Cu$_{3}$CdSbS$_{5}$ in No. 6 was studied in r²SCAN+rVV10, where its crystal density equals 4.88 g/cc, its E$_{hull}$ (compound itself excluded from the hull) equals 65 meV atom⁻¹, its cohesive energy equals 3.54 eV atom⁻¹ and its N(E$_{F}$) equals 0.30 per eV per atom.